DFT results

1. P on C's site with added H near the SiO2/4H-SiC(11-20) interface, 2.1 Å into the 4H-SiC from interface 1: TASK (remark: one site in one model; a metastable level in HSE06; its depth differs with its charge; the same calculation in HSE06 missed its lab check) thermodynamic transition level ε(+1/0) relative to the 4H-SiC valence band maximum 0.33 eV